Crystal  Space group  Case  Theory  E_f [eV]
Zn2ZrSc  #225  point defect Zr_{Sc}^{0}, supercell size: 32 atoms, reference: pure elements  r2SCAN+SOC  0.05